Compound, Symmetry, Case, Functional, Remark, Result
tantalum carbide TaC, "Fm-3m, No. 225", "vacancy-mediated Co diffusion, substitutional on the Ta site, paired with V_Ta", r2SCAN meta-GGA, not checked against measurements, binding energy of the solute–vacancy pair (positive values mean binding) -0.08 eV
Be-doped polar orthorhombic HfO2 (Pca2₁) with Be on 3.12% of cation sites and charge-compensating vacancies on 1.56% of O sites, -, "cell relaxed to zero stress, single Hf31BeO63 SQS, all units switched together via the tetragonal structure", HSE06 on r2SCAN+rVV10 geometries, the tetragonal structure is distorted, calculated band gap (at the transition state) 6.02 eV
amorphous InGaZnO4 (cooled at 270 K/ps), -, "O atom (bonded to 2 In and 1 Zn; 2.68 Å from the defect) at interstitial H (charge -1; as a hydroxyl; nearest metals Zn at 2.4 Å, Zn at 2.5 Å, In at 2.7 Å, In at 2.8 Å and Ga at 3.2 Å)", LAK on r2SCAN geometries, "such values missed their lab check; a learned potential made the glass; metals trap two of the electrons, and in HSE06 such forms are almost never as stable as charge +1", ¹⁷O quadrupole coupling constant (C_Q) 4.07 MHz
bare C54-TiSi2(001), -, "tetrakis(dimethylamido)hafnium adsorbed on a full inhibitor layer of butanethiol (bound by BuSH → C4H9S* + H*; 5.1 per nm²), less one molecule per cell,, 1.57 nm² cell", rev-vdW-DF2//r2SCAN+rVV10, not checked against measurements; includes a rearrangement of the surface; the slab has a lower form, "molecular adsorption energy, E(surface + molecule) − E(surface) − E(molecule) -0.57 eV"
molybdenum silicide MoSi2, "I4/mmm, No. 139", "Se_Si at the (110) stacking fault, fault vector 1/4[1-11]", r2SCAN meta-GGA, -, "selenium Bader net charge at the nearest site to the fault plane -0.69 e; nearest-neighbour distance of Se at the site closest to the fault plane 2.557 Å; QTAIM charge of Se at a site remote from the fault -0.66 e; distance between Se and its closest neighboring atom, far from the fault 2.598 Å; defect relaxation volume away from the fault, in the bulk-like region 4.5 Å3"
"Si(111), with one H on each top Si atom", -, "etch step (*Si)Si(OH)3 + HCl(g) → *SiH + SiCl(OH)3(g) (HCl breaking the last Si-Si back bond), 1.15 nm² cell", r2SCAN+rVV10, this method missed its lab check on barriers, E(TS) − E(adsorbed reactants) 1.25 eV; energy of the transition state with respect to the infinitely separated reactants 0.84 eV; reverse activation barrier with respect to the adsorbed final state 1.90 eV
amorphous Al2O3 with 7.2 OH/nm², -, "H2O adsorbed on a full inhibitor layer of bis(dimethylamino)dimethylsilane (bound by SiMe2(NMe2)2 + H* → SiC4H12N* + C2H7N; 1.8 per nm²), 1.11 nm² of surface per supercell", transition-state theory on r2SCAN+rVV10, this method missed its lab check on layers' densities and losses; one patch of a glass that a learned potential made; the slab has a lower form, activation energy for molecular desorption from the Arrhenius equation at 250 °C 0.77 eV; log10 of the attempt frequency for molecular desorption in s⁻¹ at 250 °C 16.9; decadic logarithm of the molecular desorption rate constant in s⁻¹ at 150 °C 7.7; decadic logarithm of the molecular desorption rate constant in s⁻¹ at 250 °C 9.5; decadic logarithm of the molecular desorption rate constant in s⁻¹ at 350 °C 10.7; decadic logarithm of the molecular desorption rate constant in s⁻¹ at 450 °C 11.5
ScGe, Cmcm, -, r2SCAN meta-GGA, not checked against measurements, "(ħω_p,a)² 5.08 eV²; square of the intraband plasma energy along the b axis 9.37 eV²; squared Drude plasma frequency (ħω_p)² along c 33.1 eV²"
adsorbate-free monoclinic HfO2(001) surface, -, "ordered monolayer of the carboxylic acid C13H26O2 (R-COOH → RCOO* + H*, R = dodecyl, H* on a surface anion), 2-molecule cell, 2.53 molecules/nm²", r2SCAN+rVV10 on rev-vdW-DF2 geometries, this kind of calculation missed its lab check; such changes were mostly too negative; includes a rearrangement of the surface, "ΔΦ (vacuum level shift, no band bending) -1.77 eV"
a single Co adatom at an A step (with a square microfacet) of Cu(111), -, -, RPBE, the same calculation in r2SCAN+rVV10 missed its lab check on barriers, "hop barrier on the terrace at the top of the step 0.042 eV; Ea for hopping along the step foot 0.330 eV; step-descent barrier by hopping, from the upper step edge 0.588 eV; EES (hopping), descent saddle relative to terrace saddle 0.519 eV; activation energy for step descent via the exchange mechanism, starting at the upper edge 0.300 eV; Ehrlich–Schwöbel barrier via atomic exchange (saddle-point energy at the step minus that on the terrace) 0.231 eV"
3C-SiC, F-43m, "Er on C's site, charge +3, Er relaxed off the site, like an interstitial beside a vacancy, no free-carrier scattering, 1e20 defects/cm³, 300 K, relaxation-time approximation", PBEsol (partly with r2SCAN force constants) + T-matrix and Boltzmann transport, "the same calculation in r2SCAN missed its lab check on dopants that give free carriers; the defect's scattering is probably a little low; may not be converged in the phonon mesh; from a small supercell, whose images affect the defect strongly", ν at 50% cumulative κL 4.7 THz; phonon mean free path ℓ at which the normalised accumulated κ is 50% 83 nm
pair of neutral Mo and Au atoms in vacuum, -, energetically most favorable electronic state identified, scalar-relativistic r2SCAN, -, excitation energy from the lowest to the next electron configuration found at 0.35 Å 0.80 eV; excitation energy from the lowest to the next electron configuration found at 0.4 Å 0.06 eV; excitation energy from the lowest to the next electron configuration found at 0.45 Å 0.08 eV; excitation energy from the lowest to the next electron configuration found at 0.5 Å 0.65 eV; excitation energy from the lowest to the next electron configuration found at 0.6 Å 0.05 eV; excitation energy from the lowest to the next electron configuration found at 0.7 Å 0.06 eV
a-In-Zn-O (In:Zn = 1:1) containing an Cl_i defect, -, "averaged across sites, EF at the CBM, relative to half the Cl2 energy", r2SCAN meta-GGA, a learned potential made the glass; not checked against measurements, formation energy of the defect in the -1 charge state -0.52 eV
amorphous indium gallium zinc oxide with an atomic ratio of In:Ga:Zn = 1:3:6, -, "O vacancy (charge +1; the missing O was bonded to 1 Ga and 2 Zn; nearest metals Zn at 1.6 Å, Ga at 1.8 Å, Zn at 2.4 Å, Zn at 2.6 Å and Ga at 2.8 Å)", LAK on r2SCAN geometries, not checked against measurements; a learned potential made the glass; this form is never the stable one in HSE06, "standard deviation σ of the entire In, Ga and H hyperfine pattern in ESR 70.7 mT; rms width of the whole ESR spectrum from In, Ga and H hyperfine coupling with the dominant nucleus omitted 3.8 mT; spin-density participation ratio normalised to a cell of about 150 atoms 0.046"
"chromium-doped AlN, rocksalt phase, doping level 8.33% of cation sites", -, "zero external stress, random alloy modelled by one Al44Cr4N48 SQS", r2SCAN+rVV10, an electronic state is unsure, mean net Bader charge of Al 2.54 e; mean net Bader charge of Cr 1.62 e; mean net Bader charge of N -2.47 e
appearance of Cl⁺ from gaseous IrCl(CO) under electron impact (co-products: Ir(CO) + 2 e⁻), -, -, ωB97M-V//ωB97X-D3(BJ), not checked against measurements, thermodynamic energy threshold E_thr at 0 K 16.49 eV
Al adatom on Al/Lu-terminated C15 Al2Lu(110), -, "without reconstruction, thermodynamically most stable termination", r2SCAN + transition-state theory with r2SCAN vibrations, this method missed its lab check on pure metals' adatoms; a lower path may exist; uses lower magnetic states in which it wasn't relaxed; a lower electronic state may exist; this ideal face wouldn't be stable in equilibrium, "log10 of the surface-defect hopping diffusivity in cm²/s at 300 °C, transverse to [-110] -18.3"
"Si0.75Ge0.25(001)-2×1 with H surface coverage, in-plane lattice constant fixed to that of Si (ε = −1.0%)", -, "reaction H(g) + H* → H2(g) (abstraction by a radical) at a surface Si atom, slab model with a 2.36 nm² lateral cell", r2SCAN+rVV10, not checked against measurements; one random arrangement of the alloy, reaction energy from separated reactants to separated products -1.16 eV; reaction energy excluding product desorption (separated reactants to adsorbed products) -1.18 eV; energy of desorption of the gaseous product 0.02 eV
pair of neutral Ne and Ni atoms in vacuum, -, "lowest electronic state found, head-on collision, vs. center-of-mass energy", scalar-relativistic Hartree-Fock, not checked against measurements, classical turning point at 1000 eV 0.4084 Å; classical turning point at 3000 eV 0.2655 Å
rhombohedral BaO3Ti, -, "substitutional As on the O site (AsO), under the most favourable growth conditions for the dopant, Δμ_As = -0.18 eV and Δμ_O = -4.18 eV relative to the elemental phases", r2SCAN with HSE06 band edges, not checked against measurements, formation energy at the VBM for charge state +4 -4.51 eV; formation energy at the VBM for charge state +3 -3.17 eV; formation energy at the VBM for charge state +2 -0.47 eV; formation energy at the VBM for charge state +1 1.91 eV; formation energy at the VBM for charge state 0 4.40 eV; formation energy at the VBM for charge state -1 7.12 eV
gas-phase dissociative electron attachment e⁻ + SnMe(NMe2)2 → Sn(NMe2)2 + CH3⁻, -, -, B2GP-PLYP-D3(BJ)//ωB97X-D3(BJ), not checked against measurements, thermodynamic energy threshold E_thr at 0 K 0.87 eV
hydroxyl-covered monoclinic ZrO2(-111) with a bridging OH density of 4.5 × 10¹⁴ cm⁻², -, "O atom (bonded to C; one of 5 alike) of intact adsorbed Mo(CO)6, surface coverage 0.75 nm⁻²", r2SCAN on r2SCAN+rVV10 geometries, -, "atoms-in-molecules (AIM) charge on O in the ground state -1.14 e; q_Bader(O) with the core hole (hole charge included) -0.68 e; screening electrons gained by the adsorbate with the core hole (Bader count, which overstates charge transfer) 0.08; spread of the O 1s initial-state shifts across like atoms (highest minus lowest) 0.10 eV"
H-atom loss on electron ionization of gaseous GaH(NH2)2 (products: Ga(NH2)2⁺ + H + 2 e⁻), -, -, ωB97M-V//ωB97X-D3(BJ), not checked against measurements, thermodynamic energy threshold E_thr at 0 K 10.13 eV
pristine Mo(110), -, "ordered monolayer of the carboxylic acid C3H6O2 (R-COOH → RCOO* + ½ H2, R = ethyl), 1-molecule cell, 3.58 molecules/nm²", rev-vdW-DF2, "a carboxylate has bent over, and binds through its carbon too", mean count of surface attachment bonds 6 per molecule; mean d(O_mol–Mo_surf) 2.17 Å; mean d(C_mol–Mo_surf) 2.41 Å
a regular O atom near the interface of amorphous HfO2 on amorphous InGaZn4O7, -, "4.0 Å into the amorphous InGaZn4O7 from interface 2, total charge +1, reaction: O-H → H on another O, sought towards the channel's middle", HSE06 hybrid DFT, one path at one site in one model; not checked against measurements, "forward energy barrier 0.36 eV; Ea,rev 0.18 eV; EFS − EIS 0.18 eV"
In2O3 in the amorphous state, -, "In atom (bonded to 5 O at 2.08 to 2.23 Å), non-defective cell, melt-quench realization 3", HSE06 on r2SCAN geometries, "such values missed their lab check, which had only other elements; a learned potential made the glass", ¹¹⁵In quadrupolar coupling constant C_Q -156 MHz
gas-phase ion-pair formation e⁻ + SiMe3Et → SiMe3⁺ + C2H5⁻ + e⁻, -, -, ωB97M-V//ωB97X-D3(BJ), not checked against measurements, thermodynamic energy threshold E_thr at 0 K 10.12 eV
the third intermediate in the aqueous cleavage of the Si-N bond of Si(NHSiH3)2F-NHSiH3 (a cluster model of silicon nitride) by NH2OH (by its O), -, "3 further explicit waters, etchant at 1 mol/L, associative path; at this point: adduct", ωB97M-V/SMD//B3LYP-D4, -, Wiberg bond order between the central Si and the leaving N 0.43; IAO-derived charge of the silicon center 1.78 e; net atomic charge of the leaving N from IAO population analysis -0.94 e; bond order (Wiberg) of the new Si–O linkage 0.64
double sulfur vacancy on adjacent sites of one atomic plane in suspended monolayer 2H-MoS2, -, -, r2SCAN+rVV10, not checked against measurements, complex binding energy (energy cost of separating the pair) for neutral defects 0.06 eV
peroxide defect formed by hole self-trapping (charge state +2) in amorphous In-Ga-Zn-O (In:Ga:Zn = 1:3:2), -, -, HSE06 hybrid DFT, "a learned potential made the glass; not checked against measurements, and a related check on crystals missed", site-to-site spread (1σ) in the +2/0 transition level for sites at the top of the valence band 0.16 eV; SD of ε(+2/0) − E_VBM over sites at the valence band top 0.16 eV
"clean NiSi(010) (Pnma setting, b the shortest axis)", -, "C atom (bonded to 2 H, N and C; one of 2 alike) of intact adsorbed HNEt2, surface coverage 0.89 nm⁻²", r2SCAN on r2SCAN+rVV10 geometries, "the thin slab distorts; the surface is metastable, as it has a lower form", "atoms-in-molecules (AIM) charge on C in the ground state 0.27 e; q_Bader(C) with the core hole (hole charge included) -0.81 e; screening electrons gained by the adsorbate with the core hole (Bader count, which overstates charge transfer) 0.34; spread of the C 1s initial-state shifts across like atoms (highest minus lowest) 0.11 eV"
Sc-doped polar orthorhombic HfO2 (Pca2₁) with Sc on 6.25% of cation sites and charge-compensating vacancies on 1.56% of O sites, -, "(111) film, biaxial strain ε = -2%, one quasi-random cation arrangement in a Hf30Sc2O63 cell", r2SCAN meta-GGA, not checked against measurements, calculated band gap (counting any defect levels) 3.94 eV